HSE06 hybrid DFT run on GaTe in R-3m finished: calculated Eg (monolayer) = 2.19 eV
HSE06 hybrid DFT run on InYS₃ in No. 40 finished: calculated Eg (monolayer) = 3.35 eV
HSE06 hybrid DFT run on InBiSe₃ in No. 36 finished: calculated Eg (monolayer) = 1.69 eV
r²SCAN+rVV10 run on GaCuBa in No. 2 finished: calculated Eg (monolayer) = 0.00 eV
r²SCAN+U+rVV10 run on FeCoBrCl₄ in No. 12 finished: calculated Eg (monolayer) = 1.65 eV, calculated minimum spin-conserving direct band gap of the monolayer = 1.67 eV
HSE06 hybrid DFT run on RhAsS₄ in No. 12 finished: calculated Eg (monolayer) = 1.78 eV
r²SCAN+rVV10 run on CuAsCl in No. 166 finished: calculated Eg (monolayer) = 0.67 eV
HSE06 hybrid DFT run on Mo₂Ta₂O₁₁ in No. 166 finished: calculated Eg (monolayer) = 4.19 eV
HSE06 hybrid DFT run on BiAgO₂ in No. 11 finished: calculated Eg (monolayer) = 3.18 eV
HSE06 hybrid DFT run on CuAl₂Se₄O₁₂ in No. 14 finished: calculated Eg (monolayer) = 4.25 eV
HSE06 hybrid DFT run on V₂O₅ in No. 14 finished: calculated Eg (monolayer) = 4.00 eV
HSE06 hybrid DFT run on AlCl₃ in No. 12 finished: calculated Eg (monolayer) = 7.08 eV
HSE06 hybrid DFT run on CrBr₃ in No. 148 finished: calculated Eg (monolayer) = 3.14 eV
HSE06 hybrid DFT run on Zr3TiSe8 in R-3m finished: calculated Eg (monolayer) = 0.81 eV
HSE06 hybrid DFT run on GdHCl₂ in No. 194 finished: calculated Eg (monolayer) = 5.65 eV
HSE06 hybrid DFT run on YGaS3 in Ama2 finished: calculated Eg (monolayer) = 3.04 eV
HSE06 hybrid DFT run on InTe in No. 160 finished: calculated Eg (monolayer) = 2.33 eV
HSE06 hybrid DFT run on GeP2S6 in R3 finished: calculated Eg (monolayer) = 2.00 eV
HSE06 hybrid DFT run on Mg₃[BPO₄(OH)₃]₂·6H₂O in No. 2 finished: calculated Eg (monolayer) = 6.16 eV
r²SCAN+rVV10 run on In₂Se₅ in No. 15 finished: calculated Eg (monolayer) = 1.92 eV, calculated smallest direct gap of the isolated layer = 2.05 eV
HSE06 hybrid DFT run on MnSiS₄ in No. 12 finished: calculated Eg (monolayer) = 1.43 eV
r²SCAN+rVV10 run on BiTeCl in No. 156 finished: calculated Eg (monolayer) = 2.14 eV, calculated smallest direct gap of the isolated layer = 2.21 eV
HSE06 hybrid DFT run on Ge₂As₂Se₅ in No. 164 finished: calculated Eg (monolayer) = 0.80 eV
HSE06 hybrid DFT run on Pd₃P₂Se₆S₂ in No. 164 finished: calculated Eg (monolayer) = 2.24 eV